amorphous 1:4:1 indium-gallium-zinc oxide, O atom (bonded to 3 Ga; 3.45 Å from the defect) at interstitial H (charge -1; as H on metal; nearest metals Ga at 1.7 Å, Zn at 1.9 Å, Zn at 2.6 Å, Ga at 3.1 Å and Ga at 3.3 Å) | HSE06 on r2SCAN geometries (remark: such values missed their lab check; a learned potential made the glass; usually not the lowest form at this charge) | quadrupole coupling C_Q of ¹⁷O: 5.28 MHz
amorphous In-Ga-Zn oxide (In:Ga:Zn = 1:3:6), O atom (bonded to 4 Zn at 1.94 to 2.02 Å), defect-free, quenched sample 7 | LAK on r2SCAN geometries (remark: such values missed their lab check; a learned potential made the glass) | quadrupole coupling C_Q of ¹⁷O: 2.16 MHz
amorphous 3:1:1 indium-gallium-zinc oxide, O atom (bonded to 2 In and 1 Ga; 2.77 Å from the defect) at an O vacancy holding two H (charge 0; as two H on metals; the missing O was bonded to 2 In and 1 Ga; nearest metals In at 1.8 Å, Ga at 2.0 Å, In at 2.9 Å, Zn at 3.1 Å and In at 3.3 Å) | r²SCAN (remark: such values missed their lab check; a learned potential made the glass; includes a lasting rearrangement of the glass) | quadrupole coupling C_Q of ¹⁷O: 6.01 MHz | field-gradient asymmetry η: 0.02
amorphous In-Ga oxide (In:Ga = 1:2), O atom (bonded to 1 In and 2 Ga; 2.71 Å from the defect) at an O vacancy holding one H (charge +1; as H on metal; the missing O was bonded to 3 Ga; nearest metals Ga at 1.6 Å, Ga at 2.8 Å, Ga at 2.9 Å, In at 3.1 Å and Ga at 3.5 Å) | r²SCAN (remark: such values missed their lab check; a learned potential made the glass) | quadrupole coupling C_Q of ¹⁷O: 4.40 MHz | field-gradient asymmetry η: 0.26
amorphous Ga-Zn-O with Ga:Zn = 1:5, O atom (neighbours Zn at 1.91 Å (which has 4 O), Zn at 1.92 Å (4 O), Zn at 1.92 Å (4 O), Zn at 2.41 Å (4 O); 2.79 Å from the defect) at interstitial H (charge -1; as H on metal; nearest metals Zn at 1.6 Å, Zn at 1.6 Å, Zn at 2.8 Å, Zn at 2.9 Å and Zn at 3.2 Å) | r²SCAN (remark: such values missed their lab check; a learned potential made the glass; usually not the lowest form at this charge; includes a lasting rearrangement of the glass) | quadrupole coupling C_Q of ¹⁷O: 2.23 MHz | field-gradient asymmetry η: 0.38
In2O3 in the amorphous phase, O atom (bonded to 4 In at 2.11 to 2.33 Å), defect-free quenched configuration #7 | r2SCAN with semicore states (remark: such values missed their lab check; a learned potential made the glass) | quadrupole coupling C_Q of ¹⁷O: 2.31 MHz
amorphous 1:3:2 indium-gallium-zinc oxide, O atom (bonded to 1 In and 2 Ga; 2.86 Å from the defect) at an O vacancy (charge +2; the missing O was bonded to 2 Ga and 1 Zn; nearest metals Ga at 1.9 Å, Zn at 2.1 Å, Ga at 2.6 Å, Ga at 3.2 Å and Zn at 3.3 Å) | LAK on r2SCAN geometries (remark: such values missed their lab check; a learned potential made the glass) | quadrupole coupling C_Q of ¹⁷O: 4.63 MHz
amorphous Ga-Zn-O with Ga:Zn = 1:1, O atom (bonded to 2 Ga and 2 Zn at 1.85 to 2.09 Å), defect-free quenched configuration #4 | LAK on r2SCAN geometries (remark: such values missed their lab check; a learned potential made the glass) | quadrupole coupling C_Q of ¹⁷O: -2.97 MHz
amorphous In-Zn-O with In:Zn = 1:2, O atom (bonded to 1 In and 3 Zn; 2.99 Å from the defect) at interstitial H (charge -1; as H on metal; nearest metals Zn at 1.6 Å, In at 1.8 Å, Zn at 2.3 Å, Zn at 3.3 Å and In at 3.4 Å) | LAK on r2SCAN geometries (remark: such values missed their lab check; a learned potential made the glass; usually not the lowest form at this charge) | quadrupole coupling C_Q of ¹⁷O: 2.79 MHz
amorphous In-Zn-O with In:Zn = 1:1, O atom (bonded to 1 In and 2 Zn; 2.92 Å from the defect) at an O vacancy holding one H (charge +1; as H on metal; the missing O was bonded to 1 In and 2 Zn; nearest metals Zn at 1.8 Å, In at 2.1 Å, Zn at 2.4 Å, Zn at 3.4 Å and Zn at 3.5 Å) | r²SCAN (remark: such values missed their lab check; a learned potential made the glass; the structure isn't a minimum in HSE06) | quadrupole coupling C_Q of ¹⁷O: 4.66 MHz | field-gradient asymmetry η: 0.56
amorphous In-Ga-O with In:Ga = 3:1, O atom (bonded to 3 In and 1 Ga; 2.75 Å from the defect) at interstitial H (charge +1; as a hydroxyl; nearest metals In at 2.6 Å, Ga at 2.6 Å, Ga at 2.7 Å, In at 2.9 Å and In at 2.9 Å) | LAK on r2SCAN geometries (remark: such values missed their lab check; a learned potential made the glass) | quadrupole coupling C_Q of ¹⁷O: 2.71 MHz
amorphous In-Ga-O with In:Ga = 2:1, O atom (bonded to 3 In; 3.01 Å from the defect) at an O vacancy with one H 2.6 Å away (charge -1; as H on metal; the missing O was bonded to 3 In and 1 Ga; the metals nearest to the vacant site are In at 1.7 Å, Ga at 2.2 Å, In at 2.2 Å, Ga at 2.5 Å and Ga at 3.5 Å) | LAK on r2SCAN geometries (remark: such values missed their lab check; a learned potential made the glass; metals trap two of the electrons, and in HSE06 such forms are almost never as stable as charge +1) | quadrupole coupling C_Q of ¹⁷O: 3.29 MHz